Calculated properties

Compound; System; Theory; Remark; Result
ferroelectric Pca2_1 HfO2(001) film sandwiched between C-terminated TaC(111) electrodes under short-circuit conditions; 8 cation planes thick, rock-salt TaC strained to fit the film, single domain, polarization counted from cubic fluorite; RPBE on r2SCAN+rVV10 geometries; "not checked against measurements; an electrode reconstructed; an interface reacted"; Ez in the film (+z along the out-of-plane polarization) 5.0 MV/cm
a shorted capacitor of polar (Pca21) Hf0.5Zr0.5O2 (001) between N-ended TiN(111) electrodes; 8 cation planes thick, ordered alloy, rock-salt TiN strained to fit the film, abrupt single-domain model, polarization counted from cubic fluorite, with 1/2 O added and 1/2 H added for each outermost cation at its top interface, polarized toward the top interface; TASK on r2SCAN+rVV10 geometries; "not checked against measurements; an electrode reconstructed"; Ez in the film (+z along the out-of-plane polarization) 1.6 MV/cm
Mo/o-HfO2/Mo stack in short circuit ((001)-oriented Pca2_1 film, (110)-oriented metal); 8 cation planes thick, bcc Mo strained to fit the film, abrupt single-domain model, polarization counted from cubic fluorite, with 1/2 N added for each outermost cation at its top interface, polarized away from the top interface; TASK on r2SCAN+rVV10 geometries; not checked against measurements; Ez in the film (+z along the out-of-plane polarization) 2.4 MV/cm
slab of hexagonal wurtzite Zn0.67Mg0.33O(0001) in contact on both sides with the N-terminated surface of short-circuited WN(0001) electrodes; film thickness: 8 cation planes, alloy order: zigzag minority-cation chains, electrodes: NiAs-type WN strained to the film, interfaces: abrupt, single domain; PBEsol on r2SCAN+rVV10 geometries; "not checked against measurements; an electrode reconstructed; carriers spilled into the film in r2SCAN+rVV10, so barriers and fields reflect a pinned band edge, not the interface"; Ez in the film (+z along the out-of-plane polarization) -2.9 MV/cm
zero-bias junction of w-Al0.67Sc0.33N(0001) with Ti-terminated TiN(111) on both sides; 8 cation planes thick, ordered alloy with zigzag chains of the rarer cation, rock-salt TiN strained to fit the film, single domain, with Y in place of all the outermost cations at its top interface, polarized toward the top interface; LDA on r2SCAN+rVV10 geometries; "not checked against measurements; the electrode is strained by up to 5.6%; an interface reacted"; Ez in the film (+z along the out-of-plane polarization) 1.3 MV/cm
a shorted capacitor of monoclinic (P21/c) HfO2 (001) between Rh(110) electrodes; 8 cation planes thick, clamped to the polar phase's lattice, twofold axis a along the polar phase's long axis, fcc Rh strained to fit the film, abrupt single-domain model; LDA on r2SCAN+rVV10 geometries; not checked against measurements; absolute value of the out-of-plane field Ez in the film 0.0 MV/cm
a shorted capacitor of tetragonal (P4mm) PbZr0.5Ti0.5O3 (001) between Ni(001) electrodes; 17 cation planes thick, ending in (Zr,Ti)O2, ordered alloy, fcc Ni strained to fit the film, abrupt single-domain model; r2SCAN+rVV10; "not checked against measurements; carriers spilled into the film in r2SCAN+rVV10, so barriers and fields reflect a pinned band edge, not the interface"; Ez in the film (+z along the out-of-plane polarization) -5.0 MV/cm
parallel-plate capacitor of wurtzite-type Al0.67Sc0.33N(0001) with both Mo(110) plates grounded; 8 cation planes thick, ordered alloy with zigzag chains of the rarer cation, bcc Mo strained to fit the film, abrupt single-domain model, with 1/3 H added for each outermost cation at its top interface, polarized toward the top interface; LDA on r2SCAN+rVV10 geometries; not checked against measurements; Ez in the film (+z along the out-of-plane polarization) 1.6 MV/cm
ferroelectric Pca2_1 ZrO2(001) film sandwiched between W-terminated WN(0001) electrodes under short-circuit conditions; film: 8 cation layers, single domain, electrodes: NiAs-type WN strained to film, interfaces: abrupt, polarization reference: cubic fluorite; self-consistent HSE06 on r2SCAN+rVV10 geometries; "not checked against measurements; the electrode is strained by up to 6.8%; a hybrid is unreliable in the metal"; Ez in the film (+z along the out-of-plane polarization) 1.3 MV/cm
parallel-plate capacitor of wurtzite-type Al0.86Sc0.14N(0001) with both Ni(111) plates grounded; 8 cation layers, ordered zigzag chains of the minority cation, mismatch taken up by straining the fcc Ni, abrupt interfaces, no domain walls; PBEsol on r2SCAN+rVV10 geometries; not checked against measurements; Ez in the film (+z along the out-of-plane polarization) 1.4 MV/cm
a shorted capacitor of polar (Pca21) Hf0.5Zr0.5O2 (111) between Rh(111) electrodes; 6 cation planes thick, ordered alloy, fcc Rh strained to fit the film, abrupt single-domain model, polarization counted from cubic fluorite, with 1/2 O removed and 1/2 F added for each outermost cation at its top interface, polarized toward the top interface; PBEsol on r2SCAN+rVV10 geometries; not checked against measurements; Ez in the film (+z along the out-of-plane polarization) -0.3 MV/cm
ferroelectric Pca2_1 ZrO2(001) film sandwiched between B-terminated TiB2(0001) electrodes under short-circuit conditions; film: 8 cation layers, single domain, electrodes: AlB2-type TiB2 strained to film, interfaces: abrupt, polarization reference: cubic fluorite; TASK on r2SCAN+rVV10 geometries; not checked against measurements; Ez in the film (+z along the out-of-plane polarization) 4.3 MV/cm
(001)-oriented polar orthorhombic Hf0.5Zr0.5O2 film (space group Pca2_1) between two short-circuited RuAl(110) electrodes; 8 cation planes thick, ordered alloy, CsCl-type RuAl strained to fit the film, abrupt single-domain model, polarization counted from cubic fluorite, with 1/2 O removed and 1/2 F added for each outermost cation at its top interface, polarized toward the top interface; LDA on r2SCAN+rVV10 geometries; not checked against measurements; Ez in the film (+z along the out-of-plane polarization) 3.0 MV/cm
Al(001)/PbTiO3(001)/SrRuO3(001) capacitor, listed top to bottom, with SrO-ended SrRuO3 and tetragonal P4mm PbTiO3, in short circuit; 17-cation-plane film with TiO2 terminations, cubic-perovskite SrRuO3 and fcc Al matched to the film in-plane lattice, sharp interfaces, single domain, P pointing toward the bottom interface; PBEsol on r2SCAN+rVV10 geometries; "not checked against measurements; an electrode reconstructed; carriers spilled into the film in r2SCAN+rVV10, so barriers and fields reflect a pinned band edge, not the interface"; Ez in the film (+z along the out-of-plane polarization) -0.2 MV/cm
a shorted capacitor of wurtzite AlN (0001) between Ti-ended TiN(111) electrodes; 8 cation planes thick, rock-salt TiN strained to fit the film, abrupt single-domain model, with 2/3 N added for each outermost cation at its top interface, polarized toward the top interface; LDA on r2SCAN+rVV10 geometries; not checked against measurements; Ez in the film (+z along the out-of-plane polarization) 4.3 MV/cm
slab of hexagonal wurtzite Ga0.67Sc0.33N(0001) in contact on both sides with the B-terminated surface of short-circuited ZrB2(0001) electrodes; film thickness: 8 cation planes, alloy order: zigzag minority-cation chains, electrodes: AlB2-type ZrB2 strained to the film, interfaces: abrupt, single domain; LDA on r2SCAN+rVV10 geometries; not checked against measurements; Ez in the film (+z along the out-of-plane polarization) 4.7 MV/cm
shorted ferroelectric capacitor with P4mm BaTiO3(001) meeting the terminal Co plane of CoAl(001) at both interfaces; tFE = 17 cation layers, BaO-terminated, CoAl (CsCl type) strained to the FE lattice, sharp interfaces, single domain; self-consistent HSE06 on r2SCAN+rVV10 geometries; "not checked against measurements; sensitive to spin; carriers spilled into the film in r2SCAN+rVV10, so barriers and fields reflect a pinned band edge, not the interface; a hybrid is unreliable in the metal"; Ez in the film (+z along the out-of-plane polarization) -3.2 MV/cm
a shorted capacitor of polar (Pca21) Hf0.5Zr0.5O2 (001) between W(110) electrodes; 8 cation planes thick, ordered alloy, bcc W strained to fit the film, abrupt single-domain model, polarization counted from cubic fluorite, with Hf in place of all the outermost cations at its top interface, polarized away from the top interface; r2SCAN+rVV10; not checked against measurements; Ez in the film (+z along the out-of-plane polarization) 3.2 MV/cm
shorted BaTiO3-based FeCAP (P4mm phase, (001) orientation) with Cr(001) electrodes; 17 cation planes thick, ending in BaO, bcc Cr strained to fit the film, started as one domain, polarity named as it started; RPBE on r2SCAN+rVV10 geometries; "not checked against measurements; the film split into two opposed domains, so its polarization and field are only means; carriers spilled into the film in r2SCAN+rVV10, so barriers and fields reflect a pinned band edge, not the interface; rough, as the potential in the film isn't linear"; Ez in the film (+z along the out-of-plane polarization) 0.0 MV/cm
Ag/o-Hf0.5Zr0.5O2/Ag stack in short circuit ((001)-oriented Pca2_1 film, (110)-oriented metal); tFE = 8 cation layers, ordered alloy, Ag (FCC) strained to match the FE, single domain, abrupt metal/FE interfaces, P = 0 for cubic fluorite; TASK on r2SCAN+rVV10 geometries; "not checked against measurements; the electrode is strained by up to 6.8%; an electrode reconstructed"; Ez in the film (+z along the out-of-plane polarization) -2.9 MV/cm
Pt(001)/BaTiO3(001)/SrRuO3(001) capacitor, listed top to bottom, with SrO-ended SrRuO3 and tetragonal P4mm BaTiO3, in short circuit; 17 cation planes with TiO2 terminal layers, cubic perovskite SrRuO3 plus fcc Pt taking the film's in-plane lattice constant, abrupt single-domain, final polarization downward from spontaneous switching of the opposite starting polarity; PBEsol on r2SCAN+rVV10 geometries; "not checked against measurements; sensitive to spin; a band edge is near the Fermi level in r2SCAN+rVV10, so carriers may spill into the film"; Ez in the film (+z along the out-of-plane polarization) -0.8 MV/cm
short-circuited Pt(110)/Hf0.5Zr0.5O2(001)/Pt(110) capacitor with a monoclinic (P21/c) film; 8 cation planes thick, ordered alloy, clamped to the polar phase's lattice, twofold axis a along the polar phase's long axis, fcc Pt strained to fit the film, abrupt single-domain model; LDA on r2SCAN+rVV10 geometries; "not checked against measurements; the electrode is strained by up to 5.7%; an electrode reconstructed"; absolute value of the out-of-plane field Ez in the film 0.0 MV/cm
Ru/o-HfO2/Ru stack in short circuit ((111)-oriented Pca2_1 film, (0001)-oriented metal); 6 cation planes thick, hcp Ru strained to fit the film, abrupt single-domain model, polarization counted from cubic fluorite, with 1/2 O removed and 1/2 F added for each outermost cation at its top interface, polarized away from the top interface; PBEsol on r2SCAN+rVV10 geometries; not checked against measurements; Ez in the film (+z along the out-of-plane polarization) 3.0 MV/cm
a shorted capacitor of wurtzite AlN (0001) between Ru(0001) electrodes; 8 cation planes thick, hcp Ru strained to fit the film, abrupt single-domain model, with 1 N added for each outermost cation at its top interface, polarized away from the top interface; r2SCAN+rVV10; not checked against measurements; Ez in the film (+z along the out-of-plane polarization) -0.6 MV/cm